At the unimolecular rate theory on ωB97M(2)//PBE0-D3(BJ) level, gaseous Al(CH3CH(CH2)CH3)2(dmap) (10 Pa in 100 Pa of N2, dmap: 1-dimethylamino-2-propoxide) (remark: the same calculation in ωB97M-V missed its lab check on main-group rates) shows a log10 of the total unimolecular decomposition rate constant in s⁻¹ at 100 °C, one-step channels of -12.2, a log10 of the total unimolecular decomposition rate constant in s⁻¹ at 200 °C, one-step channels of -6.9, a log10 of the total unimolecular decomposition rate constant in s⁻¹ at 300 °C, one-step channels of -3.3, a log10 of the total unimolecular decomposition rate constant in s⁻¹ at 400 °C, one-step channels of -0.9 and a temperature at which the overall one-step unimolecular dissociation rate reaches 0.01 s⁻¹ of 350 °C.

According to unimolecular rate theory on CCSD(T)//PBE0-D3(BJ), gaseous OCHNCO (at 10 Pa with 100 Pa N2 as the bath gas) (remark: the same calculation in ωB97M-V missed its lab check on main-group rates; faster routes may be missing) has a log10 of the total unimolecular decomposition rate constant in s⁻¹ at 100 °C, one-step channels of -18.0, a log10 of the total unimolecular decomposition rate constant in s⁻¹ at 200 °C, one-step channels of -11.3, a log10 of the total unimolecular decomposition rate constant in s⁻¹ at 300 °C, one-step channels of -7.0, a log10 of the total unimolecular decomposition rate constant in s⁻¹ at 400 °C, one-step channels of -4.0 and a temperature at which the overall one-step unimolecular dissociation rate reaches 0.01 s⁻¹ of 495 °C.

At the unimolecular rate theory on ωB97M(2)//PBE0-D3(BJ) level, gaseous Al(C2H5)F2 (at 10 Pa with 100 Pa N2 as the bath gas) (remark: the same calculation in ωB97M-V missed its lab check on main-group rates) shows a log10 of the total unimolecular decomposition rate constant in s⁻¹ at 100 °C, one-step channels of -12.1, a log10 of the total unimolecular decomposition rate constant in s⁻¹ at 200 °C, one-step channels of -6.9, a log10 of the total unimolecular decomposition rate constant in s⁻¹ at 300 °C, one-step channels of -3.5, a log10 of the total unimolecular decomposition rate constant in s⁻¹ at 400 °C, one-step channels of -1.1 and a temperature at which the overall one-step unimolecular dissociation rate reaches 0.01 s⁻¹ of 360 °C.

At the unimolecular rate theory on ωB97M-V//PBE0-D3(BJ) level, gaseous HCHO (at 10 Pa with 100 Pa N2 as the bath gas) (remark: this method missed its lab check on main-group rates) shows a log10 of the total unimolecular decomposition rate constant in s⁻¹ at 100 °C, one-step channels of -37.4, a log10 of the total unimolecular decomposition rate constant in s⁻¹ at 200 °C, one-step channels of -27.3, a log10 of the total unimolecular decomposition rate constant in s⁻¹ at 300 °C, one-step channels of -20.6 and a log10 of the total unimolecular decomposition rate constant in s⁻¹ at 400 °C, one-step channels of -16.0.

At the unimolecular rate theory on r²SCAN-D4//PBE0-D3(BJ) level, gaseous CH2CHOH (at 10 Pa with 100 Pa N2 as the bath gas) (remark: the same calculation in ωB97M-V missed its lab check on main-group rates; faster routes may be missing) shows a log10 of the total unimolecular decomposition rate constant in s⁻¹ at 100 °C, one-step channels of -30.4, a log10 of the total unimolecular decomposition rate constant in s⁻¹ at 200 °C, one-step channels of -20.7, a log10 of the total unimolecular decomposition rate constant in s⁻¹ at 300 °C, one-step channels of -14.5, a log10 of the total unimolecular decomposition rate constant in s⁻¹ at 400 °C, one-step channels of -10.2 and a temperature at which the overall one-step unimolecular dissociation rate reaches 0.01 s⁻¹ of 750 °C.

At the unimolecular rate theory on PBE0-D3(BJ) level, gaseous SiH2(CH3)2 (at 10 Pa with 100 Pa N2 as the bath gas) (remark: the same calculation in ωB97M-V missed its lab check on main-group rates; faster routes may be missing) shows a log10 of the total unimolecular decomposition rate constant in s⁻¹ at 100 °C, one-step channels of -23.5, a log10 of the total unimolecular decomposition rate constant in s⁻¹ at 200 °C, one-step channels of -15.7, a log10 of the total unimolecular decomposition rate constant in s⁻¹ at 300 °C, one-step channels of -10.6, a log10 of the total unimolecular decomposition rate constant in s⁻¹ at 400 °C, one-step channels of -7.0 and a temperature at which the overall one-step unimolecular dissociation rate reaches 0.01 s⁻¹ of 610 °C.

According to unimolecular rate theory on ωB97M-V//PBE0-D3(BJ), gaseous Rh(CH2CHCH2)3 (at 10 Pa with 100 Pa N2 as the bath gas) (remark: this method missed its lab check on main-group rates; faster routes may be missing) has a log10 of the total unimolecular decomposition rate constant in s⁻¹ at 100 °C, one-step channels of -7.6, a log10 of the total unimolecular decomposition rate constant in s⁻¹ at 200 °C, one-step channels of -1.8, a log10 of the total unimolecular decomposition rate constant in s⁻¹ at 300 °C, one-step channels of 1.6, a log10 of the total unimolecular decomposition rate constant in s⁻¹ at 400 °C, one-step channels of 3.9 and a temperature at which the overall one-step unimolecular dissociation rate reaches 0.01 s⁻¹ of 195 °C.

At the unimolecular rate theory on PBE0-D3(BJ) level, gaseous SiI(CH3)3 (at 10 Pa with 100 Pa N2 as the bath gas) (remark: the same calculation in ωB97M-V missed its lab check on main-group rates; faster routes may be missing) shows a log10 of the total unimolecular decomposition rate constant in s⁻¹ at 100 °C, one-step channels of -26.9, a log10 of the total unimolecular decomposition rate constant in s⁻¹ at 200 °C, one-step channels of -17.5, a log10 of the total unimolecular decomposition rate constant in s⁻¹ at 300 °C, one-step channels of -11.7, a log10 of the total unimolecular decomposition rate constant in s⁻¹ at 400 °C, one-step channels of -7.9 and a temperature at which the overall one-step unimolecular dissociation rate reaches 0.01 s⁻¹ of 625 °C.

At the unimolecular rate theory on ωB97M(2)//PBE0-D3(BJ) level, gaseous SiCl3OCH3 (at 10 Pa with 100 Pa N2 as the bath gas) (remark: the same calculation in ωB97M-V missed its lab check on main-group rates) shows a log10 of the total unimolecular decomposition rate constant in s⁻¹ at 100 °C, one-step channels of -35.6, a log10 of the total unimolecular decomposition rate constant in s⁻¹ at 200 °C, one-step channels of -25.4, a log10 of the total unimolecular decomposition rate constant in s⁻¹ at 300 °C, one-step channels of -18.6, a log10 of the total unimolecular decomposition rate constant in s⁻¹ at 400 °C, one-step channels of -13.5 and a temperature at which the overall one-step unimolecular dissociation rate reaches 0.01 s⁻¹ of 780 °C.

According to unimolecular rate theory on PBE0-D3(BJ), gaseous Al(CH3CH(CH2)CH3)2Br (at 10 Pa with 100 Pa N2 as the bath gas) (remark: the same calculation in ωB97M-V missed its lab check on main-group rates) has a log10 of the total unimolecular decomposition rate constant in s⁻¹ at 100 °C, one-step channels of -2.2, a log10 of the total unimolecular decomposition rate constant in s⁻¹ at 200 °C, one-step channels of 1.0, a log10 of the total unimolecular decomposition rate constant in s⁻¹ at 300 °C, one-step channels of 3.1, a log10 of the total unimolecular decomposition rate constant in s⁻¹ at 400 °C, one-step channels of 4.6 and a temperature at which the overall one-step unimolecular dissociation rate reaches 0.01 s⁻¹ of 105 °C.

At the unimolecular rate theory on ωB97M-V//PBE0-D3(BJ) level, gaseous CH2CCHC(CH2)OH (at 10 Pa with 100 Pa N2 as the bath gas) (remark: this method missed its lab check on main-group rates; faster routes may be missing) shows a log10 of the total unimolecular decomposition rate constant in s⁻¹ at 100 °C, one-step channels of -28.5, a log10 of the total unimolecular decomposition rate constant in s⁻¹ at 200 °C, one-step channels of -19.7, a log10 of the total unimolecular decomposition rate constant in s⁻¹ at 300 °C, one-step channels of -13.8, a log10 of the total unimolecular decomposition rate constant in s⁻¹ at 400 °C, one-step channels of -9.6 and a temperature at which the overall one-step unimolecular dissociation rate reaches 0.01 s⁻¹ of 670 °C.

At the unimolecular rate theory on PBE0-D3(BJ) level, gaseous SiH3F (10 Pa in 100 Pa of N2) (remark: the same calculation in ωB97M-V missed its lab check on main-group rates) shows a log10 of the total unimolecular decomposition rate constant in s⁻¹ at 100 °C, one-step channels of -24.1, a log10 of the total unimolecular decomposition rate constant in s⁻¹ at 200 °C, one-step channels of -16.4, a log10 of the total unimolecular decomposition rate constant in s⁻¹ at 300 °C, one-step channels of -11.4, a log10 of the total unimolecular decomposition rate constant in s⁻¹ at 400 °C, one-step channels of -7.9 and a temperature at which the overall one-step unimolecular dissociation rate reaches 0.01 s⁻¹ of 700 °C.

According to unimolecular rate theory on PBE0-D3(BJ), gaseous Al(CH3CH(CH2)CH3)2(CH3O) (at 10 Pa with 100 Pa N2 as the bath gas) (remark: the same calculation in ωB97M-V missed its lab check on main-group rates) has a log10 of the total unimolecular decomposition rate constant in s⁻¹ at 100 °C, one-step channels of -9.0, a log10 of the total unimolecular decomposition rate constant in s⁻¹ at 200 °C, one-step channels of -4.4, a log10 of the total unimolecular decomposition rate constant in s⁻¹ at 300 °C, one-step channels of -1.3, a log10 of the total unimolecular decomposition rate constant in s⁻¹ at 400 °C, one-step channels of 0.9 and a temperature at which the overall one-step unimolecular dissociation rate reaches 0.01 s⁻¹ of 275 °C.

According to unimolecular rate theory on PBE0-D3(BJ), gaseous Al(CH3CH(CH2)CH3)F2 (10 Pa in 100 Pa of N2) (remark: the same calculation in ωB97M-V missed its lab check on main-group rates; faster routes may be missing) has a log10 of the total unimolecular decomposition rate constant in s⁻¹ at 100 °C, one-step channels of -8.1, a log10 of the total unimolecular decomposition rate constant in s⁻¹ at 200 °C, one-step channels of -3.6, a log10 of the total unimolecular decomposition rate constant in s⁻¹ at 300 °C, one-step channels of -0.6, a log10 of the total unimolecular decomposition rate constant in s⁻¹ at 400 °C, one-step channels of 1.6 and a temperature at which the overall one-step unimolecular dissociation rate reaches 0.01 s⁻¹ of 250 °C.

According to unimolecular rate theory on ωB97M(2)//PBE0-D3(BJ), gaseous Al(CH3CH(CH2)CH3)Br2 (10 Pa in 100 Pa of N2) (remark: the same calculation in ωB97M-V missed its lab check on main-group rates) has a log10 of the total unimolecular decomposition rate constant in s⁻¹ at 100 °C, one-step channels of -5.0, a log10 of the total unimolecular decomposition rate constant in s⁻¹ at 200 °C, one-step channels of -1.3, a log10 of the total unimolecular decomposition rate constant in s⁻¹ at 300 °C, one-step channels of 1.2, a log10 of the total unimolecular decomposition rate constant in s⁻¹ at 400 °C, one-step channels of 2.9 and a temperature at which the overall one-step unimolecular dissociation rate reaches 0.01 s⁻¹ of 175 °C.

At the unimolecular rate theory on CCSD(T)//PBE0-D3(BJ) level, gaseous Al(N(CH3)2)2(CH3) (at 10 Pa with 100 Pa N2 as the bath gas) (remark: the same calculation in ωB97M-V missed its lab check on main-group rates) shows a log10 of the total unimolecular decomposition rate constant in s⁻¹ at 100 °C, one-step channels of -12.3, a log10 of the total unimolecular decomposition rate constant in s⁻¹ at 200 °C, one-step channels of -7.0, a log10 of the total unimolecular decomposition rate constant in s⁻¹ at 300 °C, one-step channels of -3.5, a log10 of the total unimolecular decomposition rate constant in s⁻¹ at 400 °C, one-step channels of -1.0 and a temperature at which the overall one-step unimolecular dissociation rate reaches 0.01 s⁻¹ of 355 °C.

According to unimolecular rate theory on ωB97M-V//PBE0-D3(BJ), gaseous BH2Br (10 Pa in 100 Pa of N2) (remark: this method missed its lab check on main-group rates) has a log10 of the total unimolecular decomposition rate constant in s⁻¹ at 100 °C, one-step channels of -41.2, a log10 of the total unimolecular decomposition rate constant in s⁻¹ at 200 °C, one-step channels of -30.1, a log10 of the total unimolecular decomposition rate constant in s⁻¹ at 300 °C, one-step channels of -22.9 and a log10 of the total unimolecular decomposition rate constant in s⁻¹ at 400 °C, one-step channels of -17.8.

According to unimolecular rate theory on ωB97M-V//PBE0-D3(BJ), gaseous AlH2(dmap) (10 Pa in 100 Pa of N2, dmap: 1-dimethylamino-2-propoxide) (remark: this method missed its lab check on main-group rates) has a log10 of the total unimolecular decomposition rate constant in s⁻¹ at 100 °C, one-step channels of -19.4, a log10 of the total unimolecular decomposition rate constant in s⁻¹ at 200 °C, one-step channels of -12.5, a log10 of the total unimolecular decomposition rate constant in s⁻¹ at 300 °C, one-step channels of -8.0, a log10 of the total unimolecular decomposition rate constant in s⁻¹ at 400 °C, one-step channels of -4.7 and a temperature at which the overall one-step unimolecular dissociation rate reaches 0.01 s⁻¹ of 500 °C.

According to unimolecular rate theory on r²SCAN-D4//PBE0-D3(BJ), gaseous Al(C2H5)Cl2 (10 Pa in 100 Pa of N2) (remark: the same calculation in ωB97M-V missed its lab check on main-group rates) has a log10 of the total unimolecular decomposition rate constant in s⁻¹ at 100 °C, one-step channels of -7.4, a log10 of the total unimolecular decomposition rate constant in s⁻¹ at 200 °C, one-step channels of -3.1, a log10 of the total unimolecular decomposition rate constant in s⁻¹ at 300 °C, one-step channels of -0.4, a log10 of the total unimolecular decomposition rate constant in s⁻¹ at 400 °C, one-step channels of 1.6 and a temperature at which the overall one-step unimolecular dissociation rate reaches 0.01 s⁻¹ of 235 °C.

According to unimolecular rate theory on CCSD(T)//PBE0-D3(BJ), gaseous SiCl3OC(CH3)(CHC(CH3)(O)) (at 10 Pa with 100 Pa N2 as the bath gas) (remark: the same calculation in ωB97M-V missed its lab check on main-group rates; faster routes may be missing) has a log10 of the total unimolecular decomposition rate constant in s⁻¹ at 100 °C, one-step channels of -28.0, a log10 of the total unimolecular decomposition rate constant in s⁻¹ at 200 °C, one-step channels of -18.8, a log10 of the total unimolecular decomposition rate constant in s⁻¹ at 300 °C, one-step channels of -12.8, a log10 of the total unimolecular decomposition rate constant in s⁻¹ at 400 °C, one-step channels of -8.3 and a temperature at which the overall one-step unimolecular dissociation rate reaches 0.01 s⁻¹ of 600 °C.

According to unimolecular rate theory on ωB97M(2)//PBE0-D3(BJ), gaseous HCOOH (at 10 Pa with 100 Pa N2 as the bath gas) (remark: the same calculation in ωB97M-V missed its lab check on main-group rates) has a log10 of the total unimolecular decomposition rate constant in s⁻¹ at 100 °C, one-step channels of -26.4, a log10 of the total unimolecular decomposition rate constant in s⁻¹ at 200 °C, one-step channels of -18.3, a log10 of the total unimolecular decomposition rate constant in s⁻¹ at 300 °C, one-step channels of -13.0, a log10 of the total unimolecular decomposition rate constant in s⁻¹ at 400 °C, one-step channels of -9.3 and a temperature at which the overall one-step unimolecular dissociation rate reaches 0.01 s⁻¹ of 765 °C.

According to unimolecular rate theory on ωB97M-V//PBE0-D3(BJ), gaseous Zn(C2H5)(hfac) (10 Pa in 100 Pa of N2, hfac: hexafluoroacetylacetonate) (remark: this method missed its lab check on main-group rates) has a log10 of the total unimolecular decomposition rate constant in s⁻¹ at 100 °C, one-step channels of -15.5, a log10 of the total unimolecular decomposition rate constant in s⁻¹ at 200 °C, one-step channels of -9.6, a log10 of the total unimolecular decomposition rate constant in s⁻¹ at 300 °C, one-step channels of -5.6, a log10 of the total unimolecular decomposition rate constant in s⁻¹ at 400 °C, one-step channels of -2.5 and a temperature at which the overall one-step unimolecular dissociation rate reaches 0.01 s⁻¹ of 415 °C.

According to unimolecular rate theory on PBE0-D3(BJ), gaseous IrO2 (at 10 Pa with 100 Pa N2 as the bath gas) (remark: the same calculation in ωB97M-V missed its lab check on main-group rates) has a log10 of the total unimolecular decomposition rate constant in s⁻¹ at 100 °C, one-step channels of -51.9, a log10 of the total unimolecular decomposition rate constant in s⁻¹ at 200 °C, one-step channels of -38.9, a log10 of the total unimolecular decomposition rate constant in s⁻¹ at 300 °C, one-step channels of -30.5 and a log10 of the total unimolecular decomposition rate constant in s⁻¹ at 400 °C, one-step channels of -24.6.

According to unimolecular rate theory on r²SCAN-D4//PBE0-D3(BJ), gaseous Al(CH3CH(CH3)O)(N(CH3)2)2 (at 10 Pa with 100 Pa N2 as the bath gas) (remark: the same calculation in ωB97M-V missed its lab check on main-group rates) has a log10 of the total unimolecular decomposition rate constant in s⁻¹ at 100 °C, one-step channels of -6.4, a log10 of the total unimolecular decomposition rate constant in s⁻¹ at 200 °C, one-step channels of -2.2, a log10 of the total unimolecular decomposition rate constant in s⁻¹ at 300 °C, one-step channels of 0.6, a log10 of the total unimolecular decomposition rate constant in s⁻¹ at 400 °C, one-step channels of 2.5 and a temperature at which the overall one-step unimolecular dissociation rate reaches 0.01 s⁻¹ of 205 °C.

According to unimolecular rate theory on PBE0-D3(BJ), gaseous CH3CH(CH3)OH (10 Pa in 100 Pa of N2) (remark: the same calculation in ωB97M-V missed its lab check on main-group rates) has a log10 of the total unimolecular decomposition rate constant in s⁻¹ at 100 °C, one-step channels of -23.5, a log10 of the total unimolecular decomposition rate constant in s⁻¹ at 200 °C, one-step channels of -15.7, a log10 of the total unimolecular decomposition rate constant in s⁻¹ at 300 °C, one-step channels of -10.5, a log10 of the total unimolecular decomposition rate constant in s⁻¹ at 400 °C, one-step channels of -6.9 and a temperature at which the overall one-step unimolecular dissociation rate reaches 0.01 s⁻¹ of 580 °C.

At the unimolecular rate theory on r²SCAN-D4//PBE0-D3(BJ) level, gaseous AlH2(N(CH3)2) (at 10 Pa with 100 Pa N2 as the bath gas) (remark: the same calculation in ωB97M-V missed its lab check on main-group rates) shows a log10 of the total unimolecular decomposition rate constant in s⁻¹ at 100 °C, one-step channels of -9.8, a log10 of the total unimolecular decomposition rate constant in s⁻¹ at 200 °C, one-step channels of -4.1, a log10 of the total unimolecular decomposition rate constant in s⁻¹ at 300 °C, one-step channels of -0.7, a log10 of the total unimolecular decomposition rate constant in s⁻¹ at 400 °C, one-step channels of 1.5 and a temperature at which the overall one-step unimolecular dissociation rate reaches 0.01 s⁻¹ of 255 °C.

At the unimolecular rate theory on ωB97M(2)//PBE0-D3(BJ) level, gaseous Al(CH3CH(CH2)CH3)2(Me-amd) (10 Pa in 100 Pa of N2, Me-amd: N,N'-dimethylacetamidinate) (remark: the same calculation in ωB97M-V missed its lab check on main-group rates; faster routes may be missing) shows a log10 of the total unimolecular decomposition rate constant in s⁻¹ at 100 °C, one-step channels of -19.1, a log10 of the total unimolecular decomposition rate constant in s⁻¹ at 200 °C, one-step channels of -12.3, a log10 of the total unimolecular decomposition rate constant in s⁻¹ at 300 °C, one-step channels of -7.8, a log10 of the total unimolecular decomposition rate constant in s⁻¹ at 400 °C, one-step channels of -4.5 and a temperature at which the overall one-step unimolecular dissociation rate reaches 0.01 s⁻¹ of 490 °C.

According to unimolecular rate theory on r²SCAN-D4//PBE0-D3(BJ), gaseous SiCl3OH (at 10 Pa with 100 Pa N2 as the bath gas) (remark: the same calculation in ωB97M-V missed its lab check on main-group rates) has a log10 of the total unimolecular decomposition rate constant in s⁻¹ at 100 °C, one-step channels of -22.3, a log10 of the total unimolecular decomposition rate constant in s⁻¹ at 200 °C, one-step channels of -14.2, a log10 of the total unimolecular decomposition rate constant in s⁻¹ at 300 °C, one-step channels of -9.3, a log10 of the total unimolecular decomposition rate constant in s⁻¹ at 400 °C, one-step channels of -6.0 and a temperature at which the overall one-step unimolecular dissociation rate reaches 0.01 s⁻¹ of 585 °C.